| compound | symmetry | system | theory | remark | result |
|---|---|---|---|---|---|
| MgAu<sub>2</sub>SiS<sub>4</sub> | Pmn2<sub>1</sub> | - | PBE+D3(BJ) | - | volume per atom 20.8 Å³ per atom |
| MoCr<sub>2</sub>Ge<sub>6</sub> (001) | C222 | 20.0 Å thin film | DFT (LDA) | doubtful | work function 4.44 eV |
| Al<sub>2</sub>NP | R-3m | C on the N site (CN), 14.3% C substitution | PBE+D3 | - | electronic density of states near the Fermi level (within about 0.4 eV) 0.172 states/eV per atom |
| SnGeSe4 | P-3m1 | In substituting for Sn, 1 in 4 | vdW-DF | doubtful | electronic density of states near the Fermi level (within about 0.4 eV) 0.334 states/eV per atom |